Calculated properties

tetragonal Ni10Pd5In5N3 (space group P4/mmm) by r2SCAN → bulk elastic modulus 178 GPa